{"formula": "cubic CdTe", "case": "gold dopant on a cadmium site, charge -1, atom: Te with 1 Au at 2.75 Å and 3 Cd at 2.81 Å, 2.7 Å from the defect", "xc": "DFT-r2SCAN", "ground-state Bader charge of Te [e]": -0.43, "change in Te Bader charge relative to the perfect crystal [e]": 0.17}
{"formula": "Si-O bond breaking by aqueous HF/HCl etchant in the Si(CH3)2(OH)-OSi(OH)3 cluster model of low-k carbon-doped oxide", "case": "explicit solvation by 3 extra waters, 1 molar etchant in preassociated form, associative channel", "xc": "PBE0-D3(BJ)/SMD//B3LYP-D4", "remark": "this method missed its lab check; the change with temperature is unreliable", "log10(k_Eyring/s⁻¹) per bond at 80 °C with 1 mol/L pre-associated etchant": 2.8}
{"formula": "gas-phase ligand-exchange reaction Ga(C2H5)2(CH3) + Al(CH3)3 → Ga(C2H5)(CH3)2 + Al(C2H5)(CH3)2", "xc": "PW6B95-D3(BJ)//ωB97X-D3(BJ)", "remark": "not checked against measurements", "H(products) − H(reactants) at 298 K [kJ mol⁻¹]": 2.6}
{"formula": "amorphous SiO2 after drying, with 1.4 free OH/nm² and exposed, strained Si centers", "case": "surface Si atom (bonded to 4 O, and to N of the adsorbate; 1.4 Å below the adsorbate-free surface's top heavy atom) beside intact adsorbed Zr(NMe2)4, adsorbed at a surface density of 0.69 × 10¹⁴ per cm²", "xc": "r²SCAN ΔSCF on r²SCAN+rVV10 geometries", "remark": "its lab check passed, but had no case like this; one small patch, and a learned potential made the glass; the surface is metastable, as it has a lower form", "Si 2p3/2 binding energy (referenced to the vacuum level of the adsorbate-free surface, calibrated to one measured line) [eV]": 108.97, "ΔEB(Si 2p3/2) relative to the substrate line [eV]": 0.16, "initial-state contribution to the Si 2p3/2 core-level shift relative to the substrate peak [eV]": 0.65, "final-state component of the Si 2p3/2 CLS (referenced to the substrate line) [eV]": -0.49}
{"formula": "bixbyite Y2O3", "case": "scandium dopant on an yttrium site, yttrium site having 6 oxygen neighbours, mean distance 2.28 Å, excess of spin-up over spin-down worth 1 μB at charge +1 and 0 μB at charge 0", "xc": "DFT-HSE06", "remark": "such values missed their lab check", "effective phonon frequency ħΩ for charge state +1 in the +1/0 configuration coordinate diagram [meV]": 30, "lattice relaxation energy in charge state 0, starting from the relaxed structure of charge state +1 [eV]": 1.31, "Huang–Rhys factor on the q = 0 potential energy surface, starting from the q = +1 structure": 32, "effective phonon frequency ħΩ for charge state 0 in the +1/0 configuration coordinate diagram [meV]": 36, "emission bandwidth at 0 K for electron capture by a center of charge +1 [eV]": 0.57}
{"formula": "adsorbate-free W(110)", "case": "band of the bend of CH bonded to two C and Ru (the 2nd highest in wavenumber of 6 such; one mode per cell) at the reacting site after the step RuCp2 → Ru(C5H5)* + C5H5*, 1.1 nm² supercell", "xc": "DFT-PBEsol", "remark": "not checked against measurements; the product may have lower forms", "IR intensity per cell from the dynamic dipole normal to the surface [km/mol]": 0.0}
{"formula": "thermal ALD of NiAl on Al/Ni-terminated NiAl(110) from Ni(tmeda)Cl2, then Al(CH3)3", "case": "doses: 10 Pa for 2 s then 100 Pa for 10 s, with 5 s purges, tmeda: tetramethylethylenediamine", "xc": "a mean-field microkinetic model on RPBE//rev-vdW-DF2 (worse than guessing on published processes)", "remark": "this model missed its lab check; the model has no sink for the precursor's carbon, so any that stays limits growth; the precursor may be bound too weakly, as this method favours another spin; no growth of NiAl, with solid C favoured; that may be false, as this functional puts deposition too far uphill", "net growth per cycle of aluminum at a deposition temperature of 300 °C [atoms/nm²]": 0.025, "net growth per cycle of nickel at a deposition temperature of 300 °C [atoms/nm²]": 0.0070}
{"formula": "amorphous gallium zinc oxide with an atomic Ga:Zn ratio of 1:5", "case": "O atom (bonded to 4 Zn; 2.86 Å from the defect) at an O vacancy with one H 2.6 Å away (charge -1; as H on metal; the missing O was bonded to 1 Ga and 2 Zn; the metals nearest to the vacant site are Zn at 1.4 Å, Zn at 1.5 Å, Zn at 1.8 Å, Ga at 2.5 Å and Zn at 2.9 Å)", "xc": "LAK on r²SCAN geometries", "remark": "such values missed their lab check; a learned potential made the glass; it may ionize in a larger cell; metals trap two of the electrons, and in HSE06 such forms are almost never as stable as charge +1", "C_Q (e²qQ/h) of ¹⁷O [MHz]": -2.38}
{"formula": "Ge", "sg": "Fd-3m", "case": "cleavage through a sheet of P on Ge sites in the (111) plane, phosphorus sheet concentration 1.79/nm², equivalent to 1 in every 4 primitive planar cells, neutral supercell, to be split at an interlayer distance of 2.46 Å, P in the still intact crystal", "xc": "DFT-r2SCAN", "remark": "on a k-mesh that may miss the band edges", "computed bandgap with any defect states taken into account [eV]": 0.00}
{"formula": "GaN (0001) slab carrying 0.75 F per top Ga", "case": "ligand transfer F* + SiHCl(CH3)2 → Cl* + SiHF(CH3)2, which hands Cl to a top Ga atom (originally bonded to 3 N and 3 F), surface unit cell of 1.40 nm²", "xc": "RPBE//r²SCAN+rVV10", "remark": "not checked against measurements; the polar slab has an unscreened field", "lowest bound-state energy found, referenced to the separated reactants [eV]": -0.96}
{"formula": "AlMo3", "sg": "Pm-3n", "case": "antimony dopant on a molybdenum site, chemical potentials bounded by the elemental phases or spontaneous vacancy formation, competing compounds not considered", "xc": "optB86b-vdW on r²SCAN geometries", "remark": "not checked against measurements", "dissolution energy of Sb from bulk Sb (Mo-rich) [eV]": 2.52, "dissolution energy of Sb from bulk Sb (Al-rich) [eV]": 2.22}
{"formula": "reaction SiH2Cl2* → SiHCl2* + H* on Si-terminated TaSi2(10-12) precovered with 3.9 N(CH3)2 per nm²", "case": "1.53 nm² surface supercell", "xc": "rev-vdW-DF2", "remark": "this method missed its lab check on clean surfaces' barriers; the layer rearranges into a higher form than its reference, and a lower one may exist; getting through the layer probably has a higher barrier", "Ea,app (from the gas-phase reactant) [eV]": -0.16}
{"formula": "θ-Al2O3", "sg": "C2/m", "case": "N on O's site, on the O site with 3 Al neighbours at a mean 1.83 Å, net spin 0 μB at charge +3 and 1 μB at charge +2", "xc": "HISS", "remark": "it has rearranged away from the named sites; the same atoms are lower as another defect; a lower electronic state was found; such values missed their lab check", "lattice relaxation energy in charge state +3, starting from the relaxed structure of charge state +2 [eV]": 2.25, "lattice relaxation energy in charge state +2, starting from the relaxed structure of charge state +3 [eV]": 5.70}
{"formula": "SiH3CH3(ads) → CH3(ads) + SiH3(ads) on the Si-terminated (10-12) surface of NbSi2 at a N(CH3)2 precoverage of 3.9 nm⁻²", "case": "1.53 nm² surface supercell", "xc": "optB88-vdW//rev-vdW-DF2", "remark": "not checked against measurements; an adsorbed state may be short-lived", "reaction energy for separately adsorbed reactants and products [eV]": 0.04}
{"formula": "gaseous InH3(C2H4)", "case": "name: (ethylene)trihydridoindium", "xc": "G0W0@ωB97X-D3(BJ)//ωB97X-D3(BJ)", "remark": "not checked against measurements", "ionisation energy of occupied level 8, counted from the highest, degenerate levels grouped [eV]": 23.9, "ionisation energy of occupied level 9, counted from the highest, degenerate levels grouped [eV]": 25.6}
{"formula": "single-layer NbOI2 with the NbOI2 structure", "case": "biaxially strained by +4%, initialized in a polar state and then relaxed", "xc": "r²SCAN+rVV10", "remark": "not checked against measurements", "valence band maximum relative to the vacuum above (at X) [eV]": -5.494, "E_CBM at Y w.r.t. the vacuum above the top surface [eV]": -4.122}
{"formula": "H interstitial in amorphous Ga-Zn-O (Ga:Zn = 1:1)", "case": "mean over 6 sites with 1×Ga + 1×Zn around each", "xc": "DFT-HSE06", "remark": "a learned potential made the glass; not checked against measurements; in r2SCAN it would probably ionise first at some sites; a larger cell would probably lower r2SCAN's barrier at some sites", "minimum one-step migration barrier of H from a metal cation to a lattice oxygen, giving OH, in the -1 charge state [eV]": 1.38}
{"formula": "hydroxylated wurtzite ZnO(0001), with 5.6 bridging OH per nm²", "case": "C atom (in C2H6Al; bonded to 3 H and Al; C-Al 1.96 Å) of reacted AlMe3 (split into C2H6Al (on O) and CH3 (on Zn)), coverage 0.92 per nm²", "xc": "r²SCAN+rVV10", "remark": "the slab has an unscreened polarization field; other products may be lower", "d_min(C–H) [Å]": 1.09, "longest C–H bond length [Å]": 1.10, "Δz above the uppermost heavy atom of the adsorbate-free surface [Å]": 3.4}
{"formula": "monoclinic (P21/c) ZrO2 with V on 3.12% of the cation sites and N on 1.56% of the anion sites", "case": "stress-free, one quasi-random Zr31VO63N cell", "xc": "DFT-PBEsol", "remark": "not checked against measurements", "direction-averaged optical permittivity": 5.42}
{"formula": "amorphous solid Ti48Si12O40", "case": "liquid-quenched", "xc": "DFT-PBEsol", "remark": "a learned potential made the glass", "density [g/cm³]": 4.38}
{"formula": "one Zr atom on free-standing monolayer 1T-SnS2 with two S vacancies, one in each face and as close as they can be", "xc": "HSE06+rVV10 on r²SCAN+rVV10 geometries", "remark": "the same calculation in r2SCAN+rVV10 missed its lab check", "relative energy of the permeation transition state (reference: isolated atom) [eV]": -5.93, "transition-state energy for passing through the sheet, relative to an adatom on the pristine sheet [eV]": 0.23}
{"formula": "monoclinic HfO2", "case": "tin dopant on a hafnium site adjacent to copper in an interstitial position, charge 0, spin 1/2, about C1 symmetry, nucleus: Sn with 5 O at 2.03 to 2.21 Å and 1 Cu at 2.45 Å, part of the defect and with the most spin", "xc": "DFT-HSE06", "remark": "this charge is never the stable one; the isotropic part lacks core polarization", "tin-119 hyperfine tensor eigenvalue with the smallest absolute value [MHz]": -20242, "intermediate-magnitude principal component of the tin-119 hyperfine interaction [MHz]": -20244, "A(¹¹⁹Sn) principal value (largest in magnitude) [MHz]": -20629}
{"formula": "gaseous ZrH(iPr)3⁺", "case": "doublet, rearranged, cation of: hydridotriisopropylzirconium", "xc": "ωB97X-D3(BJ)", "Zr Hirshfeld charge [e]": 0.49, "Hirshfeld spin population ρ_spin(Zr)": 0.11}
{"formula": "gaseous SnMe(OH)2", "case": "name: dihydroxo(methyl)tin", "xc": "binary-encounter-Bethe (BEB) theory on G0W0 levels//ωB97X-D3(BJ)", "remark": "this method missed its lab check", "total electron-impact ionization cross section at the peak [Å²]": 11.3}
{"formula": "molybdenite (MoS2)", "sg": "P6_3/mmc", "case": "chlorine dopant on a sulfur site adjacent to a nitrogen dopant on a sulfur site, 2H polytype, at the measured lattice, charge -1, Cs symmetry, local vibrational mode: the 2nd highest of 4", "xc": "RPBE", "mode frequency (harmonic) [cm^-1]": 567}
{"formula": "CH3C(CH2)CH3(ads) → CH3C(CH2)CH2(ads) + H(ads) on Al/Cu-terminated θ-CuAl2(101)", "xc": "rev-vdW-DF2", "remark": "not checked against measurements; the surface itself rearranges", "reaction energy for separately adsorbed reactants and products [eV]": -0.01}
{"formula": "ordered Hf0.5Zr0.5O2", "sg": "Pc", "case": "tantalum dopant on a hafnium site adjacent to hydrogen in an interstitial position, total spin moment of 1 μB in the -1 charge state and 0 μB in the -2 charge state, with a metastable structure in the -1 charge state", "xc": "HISS", "remark": "a lower electronic state was found; the host also self-traps holes; such values missed their lab check", "photoluminescence linewidth at 0 K for recombination of a valence-band hole with the defect in charge state -2 [eV]": 0.48}
{"formula": "amorphous indium zinc oxide with an atomic In:Zn ratio of 1:5", "case": "Zn atom (bonded to 3 O and 1 H; to 4 O without the defect; 1.81 Å from the defect) at an O vacancy holding one H (charge -1; as H on metal; the missing O was bonded to 2 In and 2 Zn; nearest metals Zn at 1.8 Å, Zn at 2.0 Å, In at 2.3 Å, In at 2.7 Å and Zn at 3.4 Å)", "xc": "HSE06 on r²SCAN geometries", "remark": "such values missed their lab check; a learned potential made the glass; it may ionize in a larger cell; metals trap two of the electrons, and in HSE06 such forms are almost never as stable as charge +1", "⁶⁷Zn quadrupole coupling constant (C_Q) [MHz]": 23.7}
{"formula": "Zn vacancy with added H near the interface of amorphous Al2O3 on ZnO(11-20)", "case": "2.3 angstroms inside the ZnO from interface 1", "xc": "HISS", "remark": "one site in one model; the defect moves or rebonds away from this site; not checked against measurements", "binding energy of H relative to a free H atom (positive if bound), charge state +2 before and after binding [eV]": 4.94, "H binding energy Eb (free-atom reference, EF at the ZnO VBM, positive = bound) [eV]": 5.17}
{"formula": "Al0.75Sc0.25N in the flat-layer P6_3/mmc-type hexagonal structure (planarity imposed), with Mg on 8.33% and Zr on 8.33% of cation sites", "case": "zero stress, one Al28Sc12Zr4Mg4N48 special quasirandom structure (SQS)", "xc": "DFT (LDA)", "remark": "not checked against measurements", "a lattice parameter [Å]": 3.436, "lattice constant c [Å]": 4.280}
{"formula": "adsorbate-free Pd(111)", "case": "Co atom (in C6H5CoO; bonded to 6 C, and to 2 Pd of the surface) of the adsorbed product of the step CoCp(CO)2 → Co(C5H5)(CO)* + CO*, adsorbed at a surface density of 0.95 × 10¹⁴ per cm²", "xc": "r²SCAN on r²SCAN+rVV10 geometries", "remark": "may be in another magnetic state; the product may have lower forms", "ground-state Bader charge of Co [e]": 0.58, "q_Bader(Co) with the core hole (hole charge included) [e]": 0.42, "adsorbate Bader electron gain in the core-hole state (overstates charge transfer)": 1.09}
{"formula": "ZrN", "sg": "Fm-3m", "case": "free-standing 3.04 nm thick (111) film, 23 atomic layers, both faces Zr-terminated, in a competing nonmagnetic state", "xc": "RPBE on rescaled r²SCAN geometries", "remark": "not checked against measurements; functionals differ widely on its moments; another spin state competes", "Sharvin conductance per unit cross-sectional area for current along [10-1] at 300 K [×10¹⁵ S/m²]": 0.702, "Sharvin conductance per unit cross-sectional area for current along [1-21] at 300 K [×10¹⁵ S/m²]": 0.704}